MACE-MPA-0 (machine-learned potential) gives a neutral Si-on-Sn antisite (next to 3 Ge and 1 Si) in Sn2GeSi [P3m1] (32-atom cell, from the pure elements) a formation energy of 0.17 eV.
DFT (PBEsol) gives orthorhombic Hg4SeTe3 [Fmm2, no. 42] a calculated band gap of 0.00 eV.
DFT (PBEsol) gives a (10-10)-oriented surface of hexagonal MgGdGa [P-62m, no. 189] (18.8 Å slab) a mean distance to the nearest neighbour of 2.873 Å, a distance between the film's outermost nuclei of 17.60 Å and a shortest distance between two atoms of 2.763 Å.
PBE+D3(BJ) predicts that the (100) surface of In2Te5 [I4/m] (8.0 Å film) has an ionization potential of 5.07 eV.